Within PBEsol on HSE06 geometries, Ga on Ge's site next to a vacancy of Ge in diamond-cubic Ge (Fd-3m) (at the measured lattice, charge -2, spin 1/2, about Cs symmetry, nucleus: Ge with 4 Ge at 2.45 Å, 4.29 Å from the atom with the most spin, mean of 2 alike) (remark: probably depends on the cell's size; sensitive to the k-mesh) is found to have a local spin population from Voronoi analysis of 0.016 electrons. GaSb (F-43m) with C on 3.12% of the Sb sites (5.5×10²⁰ cm⁻³) (periodic array of neutral dopants, at the undoped r2SCAN+rVV10 lattice, no spin-orbit coupling) was studied in TASK on r²SCAN geometries (remark: not checked against measurements), where its band velocity at the Fermi surface normalized to the undoped band's (corrected for the dopant array's band folding) equals 0.97, its retained spectral weight (unfolded band, Fermi surface) equals 92 %, its carbon admixture in the band at the Fermi energy equals 0.7 % and its projected weight of the undoped band on the atom to be replaced, at the Fermi surface equals 2.4 %. An O atom (bonded to 3 Ga; 3.15 Å from the defect) at interstitial H (charge +1; as a hydroxyl; nearest metals Ga at 2.4 Å, In at 2.6 Å, Ga at 2.7 Å, Ga at 2.9 Å and Ga at 3.0 Å) in indium gallium oxide (amorphous, 1 In per 5 Ga) was studied in LAK on r²SCAN geometries (remark: such values missed their lab check; a learned potential made the glass), where its electric quadrupole coupling constant C_Q of the O-17 nucleus equals 6.39 MHz. Within r²SCAN+rVV10, a 2-atom Au cluster on TiN(111) capped by 1 ML F occupying the N sites of the following layer (minimum-energy configuration found, non-reacted with the surface) (remark: this method missed its lab check; the intact adatom is only metastable; an idealized termination) is found to have an average adatom–adatom binding energy per atom of the cluster, isolated-adatom reference (positive = attractive) of 0.97 eV and an energy to remove one atom from the cluster as an isolated adatom of 1.95 eV. Within rev-vdW-DF2, Al(C2H5)3I on the Al/Cu-terminated (101) facet of the θ phase of CuAl2 is found to have a q_ads (Bader) of -0.72 e, a work function change upon adsorption at one adsorbate per 1.41 nm² of 0.00 eV and a wavenumber of the stiffest harmonic adsorbate mode of 2991 cm-1. Within DD-r²SCAN, Zn on Si's site next to interstitial C in diamond cubic Si (Fd-3m) (net spin 0 μB at charge 0 and 1 μB at charge -1, in a metastable form at charge 0) (remark: the same atoms are lower as another defect; such values missed their lab check) is found to have an emission linewidth at 0 K for electron capture by the 0 charge state of 0.10 eV and an emission linewidth at 0 K for hole capture by the -1 charge state of 0.10 eV. Mg at the Σ9 (114)[1-10] symmetric tilt grain boundary in fcc Ir (substituting on the most compressed Ir site, one solute atom per 1.25 nm²) was studied in r²SCAN (remark: this method missed its lab check), where its E_seg relative to a substitutional site in bulk Ir (negative if bound) equals 0.15 eV. The band of the bend of OH bonded to Si (mixed with the Si-O stretch of OH bonded to Si; motion of the slab's own bonds; the 2nd highest in wavenumber of 3 such; one mode per cell) at the reacting site before the step Hf-O-H* + ZrCl4 → Hf-O-ZrCl3* + HCl (earlier: HfCl4 binds at O-H and loses Cl as HCl, then H2O replaces the grafted group's Cl with OH, releasing HCl (three times)) on low-cristobalite SiO2(101) (single-silanol coverage: 4.9 nm⁻²) (1.6 nm² supercell) was studied in r²SCAN+rVV10 (remark: not checked against measurements), where its absolute IR intensity A per cell (E-field perpendicular to the surface) equals 5.4 km/mol. Within LAK on r²SCAN geometries, an O atom (bonded to 2 Ga and 2 Zn; 2.99 Å from the defect) at an O vacancy holding one H (charge -1; as H on metal; the missing O was bonded to 2 Ga and 1 Zn; nearest metals Ga at 1.9 Å, Zn at 2.1 Å, Ga at 2.6 Å, Zn at 3.0 Å and Zn at 3.1 Å) in gallium zinc oxide (amorphous, 1 Ga per 1 Zn) (remark: such values missed their lab check; a learned potential made the glass; metals trap two of the electrons; the sign means little, as η is near 1) is found to have an electric quadrupole coupling constant C_Q of the O-17 nucleus of 2.31 MHz. Within transition-state theory on rev-vdW-DF2//r²SCAN+rVV10, the ligand transfer F* + SiHCl3 → Cl* + SiHFCl2, which hands Cl to a top La atom (originally bonded to 9 F) on LaF3 (0001) (surface unit cell of 1.33 nm²) (remark: r2SCAN+rVV10 missed its lab check on barriers; a higher saddle may lie on the way; other bonds change too) is found to have a log10 of the rate per empty site in s⁻¹ for gas-phase reactant at 1 Torr crossing the barrier at 150 °C of 4.1, a log10 of the rate per empty site in s⁻¹ for gas-phase reactant at 1 Torr crossing the barrier at 250 °C of 3.5, a log10 of the rate per empty site in s⁻¹ for gas-phase reactant at 1 Torr crossing the barrier at 350 °C of 3.1, a lg(k/s⁻¹) at 150 °C, reactant already adsorbed of 10.7, a lg(k/s⁻¹) at 250 °C, reactant already adsorbed of 11.1 and a lg(k/s⁻¹) at 350 °C, reactant already adsorbed of 11.4. A Ga dangling bond (backed by two As and one O) with Si in place of the Ga (charge 0; 0.2 Å into the In0.5Ga0.5As from the interface; nearest its centre are Si at 0.0 Å, O at 1.7 Å and As at 2.5 Å) in a stack of cation-terminated In0.5Ga0.5As(001) capped with Al2O3 was studied in PBEsol on HSE06 geometries (remark: atoms' shifts narrowly missed their lab check; one small model of the interface; the alloy is an ordered stand-in), where its initial-state contribution to the defect-induced O 1s binding-energy shift ΔE_B, averaged over 2 atoms at a distance of 3.7 Å from the defect center equals 0.10 eV, its In 3d ΔBE due to the defect (initial state, single atom, r = 3.8 Å from the defect centre) equals 0.22 eV, its Al 2p ΔBE due to the defect (initial state, single atom, r = 3.9 Å from the defect centre) equals 0.05 eV, its In 3d ΔBE due to the defect (initial state, single atom, r = 4.0 Å from the defect centre) equals 0.01 eV, its O 1s ΔBE due to the defect (initial state, single atom, r = 4.2 Å from the defect centre) equals 0.02 eV and its Ga 2p ΔBE due to the defect (initial state, single atom, r = 4.2 Å from the defect centre) equals -0.01 eV. the bcc Mo Σ19 (116)[1-10] symmetric tilt grain boundary containing Sc (1 solute atom per 0.61 nm²) was studied in RPBE (remark: only its sign in r2SCAN was checked against measurements), where its Rice-Wang change in cleavage work per impurity atom (negative when embrittling), impurity at its minimum-energy site on either cleaved surface equals -0.33 eV. A Zn atom (neighbours O at 2.00, 2.13 and 2.14 Å; H at 1.65 Å; nearest metal Zn at 2.81 Å; 1.65 Å from the defect) at an O vacancy holding one H (charge 0; as H on metal; the missing O was bonded to 1 Ga and 2 Zn; nearest metals Zn at 1.7 Å, Ga at 1.9 Å, Zn at 2.3 Å, Zn at 3.2 Å and Zn at 3.4 Å) in amorphous Ga-Zn oxide (Ga:Zn = 1:2) was studied in r²SCAN (remark: a learned potential made the glass; it may ionize in a larger cell; this form is never the stable one in HSE06), where its local s spin magnetization inside the PAW sphere equals 0.000 electrons, its α minus β p-electron population in the atom's PAW sphere equals 0.015 electrons and its spin-up minus spin-down d occupation in the atom's PAW sphere equals 0.022 electrons. A Zn atom (neighbours O at 1.95, 1.98 and 1.99 Å; H at 1.74 Å; nearest metal Zn at 2.75 Å; 1.74 Å from the defect) at an O vacancy holding one H (charge +1; as H on metal; the missing O was bonded to 3 In and 1 Zn; nearest metals Zn at 2.0 Å, In at 2.3 Å, In at 2.4 Å, In at 2.8 Å and In at 2.8 Å) in amorphous In-Ga-Zn oxide (In:Ga:Zn = 5:1:6) was studied in r²SCAN (remark: not checked against measurements; a learned potential made the glass; without the cell's charged background, about 0.2 eV higher per unit of positive charge; with the core hole its sign may differ), where its Zn 1s binding energy shift without final-state effects, relative to the Zn average in the defect-free film equals 0.77 eV and its Zn 1s BE shift (initial state only, same atom, defective minus pristine) equals 0.52 eV. Within HSE06 ΔSCF on r²SCAN+rVV10 geometries, a surface F atom (bonded to Hf; 0.5 Å below the adsorbate-free surface's top heavy atom) beside intact adsorbed CF3COOH on fluorinated (-111) facet of m-HfO2 (θ_F = 18.3 nm⁻²) (0.76 nm⁻² coverage) (remark: its lab check passed, but had no case like this; the surface is metastable, as it has a lower form; a bond of the surface opens) is found to have a F 1s BE (vs. E_vac of the adsorbate-free surface, one-point calibration to experiment) of 691.15 eV. CHCCHCHC adsorbed on Pt(111) was studied in rev-vdW-DF2 (remark: this method missed its lab check), where its formation energy w.r.t. CH4(g) + H2(g) equals 5.33 eV. Within PBEsol on HSE06 geometries, Ga on Al's site next to Li on Al's site in wurtzite AlN (P63mc) (charge -1, spin 1/2, about Cs symmetry, nucleus: Ga with 4 N at 1.92 to 1.97 Å, part of the defect, 1.93 Å from the atom with the most spin) is found to have an e²qQ/h for ⁶⁹Ga of 17.0 MHz and a local spin population from Voronoi analysis of -0.002 electrons. the gas-phase abstraction CoH(PF3)4 + Cl → Co(PF3)4 + HCl was studied in transition-state theory with Eckart tunneling on ωB97M-V//ωB97X-D3(BJ) (ωB97X-V for some structures) (remark: not checked against measurements; in ωB97M-V at 300 °C it's limited by collisions, so only an upper bound; overstated, as the saddle lies below the reactants), where its log10(k_∞/cm³ molecule⁻¹ s⁻¹) at 100 °C equals -9.4, its log10(k_∞/cm³ molecule⁻¹ s⁻¹) at 200 °C equals -9.4, its log10(k_∞/cm³ molecule⁻¹ s⁻¹) at 300 °C equals -9.3 and its log10(k_∞/cm³ molecule⁻¹ s⁻¹) at 400 °C equals -9.3. Within r²SCAN+rVV10, antipolar o-HfO2 (Pbca) with uncompensated V_O on 3.12% of O sites (lattice-matched to the (001) plane of the polar phase at +2% biaxial strain, in its own lowest-energy orientation, Hf32O62 supercell) (remark: not checked against measurements) is found to have a ΔE relative to the polar Pca2_1 film of -23.5 meV per formula unit. Interstitial C (C_i) in sphalerite (ZnS) (growth conditions chosen to minimise the dopant's formation energy, C chemical potential 0 eV referenced to the element) was studied in r²SCAN with HSE06 band edges (remark: a lower state may be missing; not checked against measurements), where its formation energy E_f of the defect with charge +2 for a Fermi level at the top of the valence band equals 3.51 eV, its formation energy E_f of the defect with charge +1 for a Fermi level at the top of the valence band equals 4.05 eV, its formation energy E_f of the defect with charge 0 for a Fermi level at the top of the valence band equals 5.43 eV, its formation energy E_f of the defect with charge -1 for a Fermi level at the top of the valence band equals 8.05 eV, its formation energy E_f of the defect with charge -2 for a Fermi level at the top of the valence band equals 11.11 eV and its defect formation enthalpy with the Fermi energy at midgap equals 5.43 eV. Within r²SCAN, an O atom (of a hydroxyl; neighbours Zn at 1.99 Å (which has 4 O), In at 2.22 Å (4 O), Zn at 2.42 Å (5 O); H at 0.978 Å; 0.98 Å from the defect) at interstitial H (charge -1; as a hydroxyl; nearest metals Zn at 2.5 Å, In at 2.5 Å, Zn at 2.6 Å, In at 2.7 Å and Zn at 2.7 Å) in indium zinc oxide (amorphous, 1 In per 3 Zn) (remark: not checked against measurements; a learned potential made the glass; it may ionize in a larger cell; metals trap two of the electrons, and in HSE06 such forms are almost never as stable as charge +1; without the cell's charged background, about 0.2 eV higher per unit of positive charge; with the core hole its sign may differ) is found to have an O 1s binding energy shift without final-state effects, relative to the O average in the defect-free film of -0.08 eV and an O 1s BE shift (initial state only, same atom, defective minus pristine) of -0.12 eV. Within DD-RSH-CAM, interstitial Cl (Cl_i) in ordered Mg0.125Zn0.875Se (F-43m) (ordered phase of the alloy) is found to have a nearest-neighbor Cl-Zn distance (charge state +1) of 2.39 Å and a nearest-neighbor Cl-Mg distance (charge state -1) of 2.36 Å. Within r²SCAN on HSE06 geometries, a Na substitutional on Zn next to a Cu substitutional on Zn (Na_Zn–Cu_Zn) in wurtzite ZnO (charge 0, spin 1, about Cs symmetry, nucleus: Zn with 4 O at 1.96 to 1.97 Å, 3.25 Å from the atom with the most spin, mean of 2 alike) is found to have an eQV_zz/h (⁶⁷Zn) of 6.20 MHz and a local spin population from Voronoi analysis of 0.009 electrons. Within PBEsol, anatase TiO2 with 1 W for Ti and 2 N for O in 16 formula units (lowest arrangement found, stress-free, space group Pm, the ideal anatase cell's axes a ≤ b, single domain at 0 K and fixed strain) (remark: the same calculation in r2SCAN+rVV10 missed its lab check) is found to have an average static permittivity ⟨ε_s⟩ of 52.5, a static ε_r (E ∥ a) of 59.4, a static dielectric constant along b of 68.6 and a static ε_r along c of 29.5.